Computed values

At the PET-OMat-S (machine-learned potential) level, InGa5P6 (P3m1) (+5.4% shear strain between [1-100] and [11-20]) shows an energy relative to the unstrained cell of 8.533 meV/atom and a shear stress of 2.365 GPa.

At the GGA-PBE level, wurtzite indium(III) arsenide (P63mc) (+3% equibiaxial strain in (0001)) shows an energy relative to the unstrained cell of 15.58 meV/atom and a mean in-plane stress, positive in tension of 2.873 GPa.

According to PET-OMAD-S (machine-learned potential), AgCu2Ge (Pm) (-3% uniaxial strain along [010]) has an energy relative to the unstrained cell of 3.157 meV/atom and a uniaxial stress, positive in tension of -2.490 GPa.

At the PET-OMAD-S (machine-learned potential) level, silicon dioxide (P212121) (-1.5% equibiaxial strain in (100)) shows an energy relative to the unstrained cell of 0.981 meV/atom and a mean in-plane stress, positive in tension of -0.772 GPa.

According to GGA-PBE, NbTaN2 (Ama2) (+1.6% equibiaxial strain in (100), other strain components zero) has an energy relative to the unstrained cell of 13.12 meV/atom and a mean in-plane stress, positive in tension of 11.87 GPa.

At the PET-OMAD-S (machine-learned potential) level, HgCdTe2 (P3m1) (uniaxial strain ε = -1.2% along [1-100]) shows an energy relative to the unstrained cell of 0.483 meV/atom and a uniaxial stress, positive in tension of -0.382 GPa.

According to GFN1-xTB (tight binding), tungsten sulfoselenide (Cm) (+2% equibiaxial strain in (001), other strain components zero) has an energy relative to the unstrained cell of 9.672 meV/atom and a mean in-plane stress, positive in tension of 4.192 GPa.

At the vdW-DF-C09 level, ScNbC2 (R-3m) (+1% biaxial strain in the (0001) plane) (remark: doubtful: it includes the strain energy of another functional's geometry) shows an energy relative to the unstrained cell of 8.115 meV/atom.

At the CHGNet 0.3.0 (machine-learned potential) level, pyrochlore lanthanum dititanate (Fd-3m) (under uniaxial strain of +1.5% in the [110] direction, other dimensions fixed) shows an energy relative to the unstrained cell of 2.338 meV/atom and a uniaxial stress, positive in tension of 3.557 GPa.

According to PET-OMat-S (machine-learned potential), NbZrSrBaO6 (F-43m) (+1.6% equibiaxial strain in (110)) has an energy relative to the unstrained cell of 5.915 meV/atom and a mean in-plane stress, positive in tension of 4.043 GPa.

At the BLYP level, wurtzite HgS (P63mc) (-1.2% uniaxial strain along [11-20]) shows an energy relative to the unstrained cell of 0.484 meV/atom and a uniaxial stress, positive in tension of -0.439 GPa.

According to r²SCAN, AgInBi (Imm2) (+2% uniaxial strain along [010], other dimensions held) (remark: doubtful) has an energy relative to the unstrained cell of 1.829 meV/atom.